In-Ga-Zn oxide (amorphous, 1:2:1 metal atomic ratio), O atom (bonded to 2 Ga and 1 Zn; 3.47 Å from the defect) at an O vacancy holding one H (charge +1; as H on metal; the missing O was bonded to 3 Ga; nearest metals Ga at 1.7 Å, Ga at 2.7 Å, Zn at 3.2 Å, Ga at 3.3 Å and Zn at 3.5 Å)
functional: HSE06 on r²SCAN geometries
remark: such values missed their lab check; a learned potential made the glass
¹⁷O NMR quadrupolar coupling parameter C_Q: 5.27 MHz

fluorinated β-Ga2O3(010) with 11.6 F/nm², reaction Ga* + 3 F* + Hhfac(g) → Ga vacancy + GaF2(hfac)(g) + HF(g) at a top Ga atom (originally bonded to 3 F and 2 O), surface unit cell of 1.37 nm²
functional: ωB97M-V//r²SCAN+rVV10
remark: r2SCAN+rVV10 missed its lab check on which materials etch; the surface is metastable, as it has a lower form
net reaction energy per atom removed: 4.07 eV

neutral Al atom interacting with a neutral Ca atom in vacuum, energies in the center-of-mass system, collision at zero impact parameter, lowest state found
functional: scalar-relativistic ωB97M-V
remark: not checked against measurements
classical turning point at 1 eV: 2.319 angstrom
classical turning point at 3 eV: 1.999 angstrom
classical turning point at 10 eV: 1.579 angstrom
classical turning point at 30 eV: 1.252 angstrom
classical turning point at 100 eV: 0.941 angstrom
classical turning point at 300 eV: 0.647 angstrom

the reaction MoI2* → MoI* + I* on Mo/N-terminated β-Mo2N(001)
functional: r²SCAN+rVV10//rev-vdW-DF2
remark: the same calculation in rev-vdW-DF2 missed its lab check; the program warned about an electronic state
barrier height from the adsorbed reactant to the transition state: 0.11 eV